First-principles data

PtRu3(100) (Imm2) (film thickness 8.1 Å) was studied in r²SCAN+SOC (remark: doubtful: it includes the strain energy of another functional's geometry), where its γ_surf equals 3.09 J m⁻².

Within HSE06@PBE, AlGa3P2As2(010) (Cm) (film thickness 8.0 Å) is found to have a calculated lowest direct band-gap energy E_dir of 2.283 eV.

W2MoTa3N6 (P3) was studied in rVV10 (remark: doubtful: it includes the strain energy of another functional's geometry), where its energy of mixing ΔE_mix (reference states: TaMoN2 and TaWN2, both in space group P-6) equals -0.733 meV atom⁻¹.

Within LAK, Bi_Sb in AgSbI4 (P3m1) (substituted fraction x = 1/4) (remark: doubtful: the average over energy may be far from the value at the Fermi level itself, and can even change the other way) is found to have a density of states within about 0.4 eV of the Fermi energy of 0.382 states/eV per atom.

Within PBEsol, α-rhodium(III) oxide is found to have a calculated lowest direct band-gap energy E_dir of 0.814 eV. Experiment gives Rh2O3 (III, Pbca) a band gap of 1.2 eV.

AlCuCoMn (P4mm) was studied in PBE (remark: not the ground state), where its cell length a equals 2.952 Å, its unit cell dimension c equals 5.753 Å, its mass density equals 6.772 g/cm^3, its mean NN distance equals 2.513 Å and its smallest interatomic separation equals 2.491 Å.

BiSb3Se2Te4(010) (Cm) (film thickness 4.2 Å) was studied in PBE, where its γ_surf equals 0.14 J m⁻².

FeMnV2(110) (P4/mmm) (film thickness 4.0 Å) was studied in BLYP (remark: doubtful), where its net magnetic moment μ equals 0.10 μB/atom.